Simulation summary

Crystal  Case  Functional  Remark  Average bond length for the stretching mode [Å]  Cartesian harmonic force constant k coupling the two atoms along their bond [eV/Å²]
α-cristobalite SiO2(101) with 4.9 single silanols per nm²  band of the C-O stretch of CO bonded to Mo (the higher in wavenumber of 2 such; one mode per cell) at the reacting site after the step Mo(CO)6 → Mo(CO)5* + CO, 1.6 nm² cell  r2SCAN+rVV10  the product may have lower forms  1.148  101.3
Si(110) with adsorbed H covering the rest of the surface  band of the antisymmetric C-H stretch of CH3 bonded to Si (2 modes per cell) at the reacting site before the step SiH2CH3* → SiH* + CH4(g) (at two bonded surface atoms (Si-SiH2CH3 and Si-H)), 1.3 nm² supercell  r2SCAN+rVV10  -  1.092  30.5